DFT results

NaScF4 (R-3m) by B3LYP -> calculated energy band gap 8.89 eV
NbW3S8 (Pmm2), at 8 GPa by GFN1-xTB (tight binding) -> calculated energy band gap 0.00 eV